- Rh3PtGa2 (P2/m), +1% biaxial strain in the (001) plane: MACE-MPA-0 (machine-learned potential) energy difference ΔE with respect to the unstrained lattice 2.802 meV atom⁻¹, ⟨σ∥⟩ (tension positive) 3.051 GPa